DFT results

Al3 N4 Sc1 (Cm, #8) | HSE06 hybrid DFT | computed bandgap energy 5.05 eV
Ag3 Al2 B1 O12 Si3 (Cc, #9) | HSE06 hybrid DFT | computed bandgap energy 4.11 eV
As1 Ge1 N2 Sr6 (Pmn2₁, #31) | r2SCAN meta-GGA | computed bandgap energy 0.00 eV
Ba3 Cl2 H4 Li2 O1 (I4/mmm, #139) | HSE06 hybrid DFT | computed bandgap energy 3.69 eV
As7 Ga8 Sb1 (F-43m, #216) | HSE06 hybrid DFT | computed bandgap energy 0.93 eV
Ba1 O3 Tc1 (Pm-3m, #221) | HSE06 hybrid DFT | computed bandgap energy 2.75 eV
Li3I2Br (Cmc21) | HSE06 hybrid DFT | computed bandgap energy 5.45 eV
aluminium monotelluride (AlTe) (C2/m, #12) | HSE06 hybrid DFT | computed bandgap energy 2.16 eV
Cl28 Tl4 U1 Y7 (P1, #1) | r2SCAN+rVV10 | computed bandgap energy 1.31 eV
B4 Bi1 O12 Sc3 (R32, #155) | HSE06 hybrid DFT | computed bandgap energy 5.23 eV
Fe3 Si1 Ti2 (Immm, #71) | HSE06 hybrid DFT | computed bandgap energy 0.95 eV
AgIn(CO3)2 (R-3) | HSE06 hybrid DFT | computed bandgap energy 4.29 eV
ZnNiF6 (R-3) | HSE06 hybrid DFT | computed bandgap energy 3.69 eV
Ca2 F5 H1 O1 Sr1 (P3m1, #156) | HSE06 hybrid DFT | computed bandgap energy 7.63 eV
Al1 Cu1 Mg30 N32 Ti8 (P1, #1) | r2SCANh | computed bandgap energy 1.91 eV
aluminium monoselenide (AlSe) (P6₃/mmc, #194) | HSE06 hybrid DFT | computed bandgap energy 1.81 eV